When an O atom (bonded to 2 Ga and 1 Zn; 2.37 Å from the defect) at an O vacancy (charge +2; the missing O was bonded to 3 Ga; nearest metals Ga at 1.8 Å, Ga at 2.4 Å, Ga at 2.6 Å, Ga at 2.9 Å and Ga at 3.3 Å) in amorphous Ga-Zn oxide (Ga:Zn = 5:1) is calculated with r²SCAN (remark: not checked against measurements; a learned potential made the glass; includes a lasting rearrangement of the glass; without the cell's charged background, about 0.2 eV higher per unit of positive charge; with the core hole its sign may differ), the initial-state contribution to the O 1s binding energy shift from the average over O atoms in the defect-free film is 0.07 eV and the ΔEB(O 1s, initial state) with respect to the same site in the defect-free cell is 0.28 eV.